Computed values

Calculations on ordered ZnS₀.₈Te₀.₂ (I4̄m2, No. 119) with HSE06 yield a computed E_g (direct) of 2.209 eV and a hole conductivity effective mass (directional harmonic mean) of 0.461 m_e. Calculations on Fe₉Ge (iron germanide) (C2/m, No. 12) (at a pressure of 20 GPa) with PBEsol (remark: without LO-TO splitting) yield an ω_max(Γ) of 364 cm⁻¹. Calculations on the Ru-Zn-Al compound Ru₂ZnAl₃ (Cmmm, No. 65) with vdW-DF-C09 yield a DOS within ~0.2 eV of E_F of 0.356 states/eV per atom. With r2SCAN, we obtain for ordered Mg₀.₂₅Cd₀.₂₅Zn₀.₅S (Cm, No. 8) ((001) plane strained biaxially by +0.8%) a frequency of the lowest Γ-point optical mode (negative values denote imaginary frequencies) of 58.32 cm⁻¹, a one-third of the trace of the high-frequency dielectric tensor of 4.986 and a directionally averaged long-wavelength refractive index of 2.233. Calculations on SrCa2Ga (P4/mmm) with LDA yield a DOS within ~0.2 eV of E_F of 0.996 states/eV per atom. With LDA, we obtain for KAgZrF₆ (potassium silver zirconium fluoride) (P312, No. 149) (at a pressure of 20 GPa) an average volume per atom of 11.9 A^3/atom. Calculations on BaSr2CaTa2O9 (P-3m1) with PBEsol yield an average volume per atom of 14.1 A^3/atom. With SCAN+rVV10, we obtain for In₅AlAs₂Sb₄ (P3m1, No. 156) a formation energy of -0.18 eV/atom.